Calculated properties

We ran rev-vdW-DF2 on CH3CH2I adsorbed on a (110) molybdenum surface already carrying 2.3 acetylacetonate groups per square nanometer (1.75 nm² cell, acac: acetylacetonate) (remark: the layer has a lower arrangement that the search missed) and found that its shortest bond from adsorbate I to surface Mo is 2.77 Å, its C-H bond length within the adsorbate is 1.10 Å, its C-C bond length within the adsorbate is 1.51 Å and its C-I bond length within the adsorbate is 2.28 Å.